{"compound": "ordered Hf₀.₂₅Zr₀.₂₅Ti₀.₅N", "space_group": "Cm", "system": "1 + 1 superlattice", "method": "DFT (r2SCAN)", "density of electronic states g(E) within roughly 0.4 eV on either side of the Fermi level [states/eV per atom]": 0.389}
{"compound": "SrCaCo2O4", "space_group": "P4/mmm", "system": "2 + 2 superlattice", "method": "DFT (PBE)", "heat of formation [eV per atom]": -1.84}
{"compound": "YScO3", "space_group": "P-3m1", "system": "2 + 2 superlattice", "method": "DFT (PBE)", "CBM effective mass [m0]": 1.04}
{"compound": "CrN₂Ti", "space_group": "P4/mmm", "system": "1 + 1 superlattice", "method": "DFT (r2SCAN)", "net magnetization [μ_B/atom]": 0.63}
{"compound": "Br₂Ni", "system": "two-dimensional (2D) nanosheet, two layers, turned 180°, Br over a deeper Br", "method": "rSCAN", "net magnetization [μ_B/atom]": 0.67}
{"compound": "ordered Cd₀.₂₅Zn₀.₇₅Se₀.₅Te₀.₅", "space_group": "P3m1", "method": "Stillinger-Weber (force field)", "compression modulus [GPa]": 66}
{"compound": "CoFeNi₂Pt₄", "space_group": "Pmmm", "system": "2 + 2 superlattice", "method": "DFT (PBEsol)", "volume per atom [Å³ per atom]": 13.0}
{"compound": "C₄NbTa₂V", "space_group": "P-6m2", "system": "2 + 2 superlattice", "method": "DFT (PBE)", "volume per atom [Å³ per atom]": 11.1}
{"compound": "CdMnO₂", "space_group": "P3m1", "method": "DFT (LDA)", "remark": "not the ground state", "heat of formation [eV per atom]": -1.16}
{"compound": "S₂Zr", "system": "two-dimensional (2D) nanosheet, two layers, turned 180°, S over Zr", "method": "DFT (LDA)", "remark": "doubtful", "electron affinity χ [eV]": 5.69}
{"compound": "CoGe₂Ni₂PdSi₂", "space_group": "Pm", "system": "2 + 2 superlattice", "method": "PET-OMat-S (machine-learned potential)", "heat of formation [eV per atom]": -0.39}
{"compound": "Cu₄O₂SSe", "space_group": "P2₁", "system": "2 + 2 superlattice", "method": "DFT (PBEsol)", "density of electronic states g(E) within roughly 0.4 eV on either side of the Fermi level [states/eV per atom]": 0.418}
{"compound": "AgCuIn₂S₂Se₂", "space_group": "P-4", "system": "2 + 2 superlattice", "method": "PET-OMat-S (machine-learned potential)", "volume per atom [Å³ per atom]": 25.2}
{"compound": "Bi₂S₃", "system": "two-dimensional (2D) nanosheet, two layers, parallel, S over Bi", "method": "PBE+D3(BJ)", "interlayer binding energy E_b of the two sheets [J/m^2]": 0.312}
{"compound": "PtYZn", "space_group": "I4mm", "method": "DFT (PBEsol)", "lattice parameter a [Å]": 3.507, "c-axis length [Å]": 9.043, "crystallographic density D_x [g/cc]": 10.43, "avg. NN distance r_NN [Å]": 2.793, "mean interatomic distance between platinum and its 14 nearest neighbouring atoms [Å]": 3.078}
{"compound": "BiF₂LaTe₂", "space_group": "P3m1", "system": "1 + 1 superlattice", "method": "DFT (r2SCAN)", "crystallographic density D_x [g/cc]": 6.441, "avg. NN distance r_NN [Å]": 2.729, "lattice parameter a [Å]": 4.291, "c-axis length [Å]": 10.37, "mean interatomic distance between bismuth and its 3 nearest neighbouring atoms [Å]": 2.538, "mean interatomic distance between lanthanum and its 3 nearest neighbouring atoms [Å]": 2.548}